rocksalt-structured AlN with 12.5% of its cation sites taken by Li and 12.5% by Ta, stress-free, one quasi-random Al36Li6Ta6N48 cell
functional: r2SCAN+rVV10
V per cation: 17.42 Å3